Calculated properties

We ran LAK on HfZrTi2O8 (space group P1) (remark: doubtful: it includes the strain energy of another functional's geometry) and found that its formation energy referenced to the Pc phases of ZrTiO4 and HfTiO4 is 0.273 meV/atom.